Q: What does r²SCAN on r²SCAN+rVV10 geometries give for a surface Ti atom (bonded to 5 O; 4.5 Å below the adsorbate-free surface's top heavy atom) beside reacted XeF2 (split into Xe (with no bond to the surface) and 2 × F (on Ti)) on clean anatase TiO2(101) (coverage 0.86 × 10¹⁴ cm⁻²) (remark: other products may be lower)?
A: The ground-state QTAIM charge of Ti is 2.28 e and the net Bader charge of the core-ionized titanium atom, core-hole charge included is 2.07 e.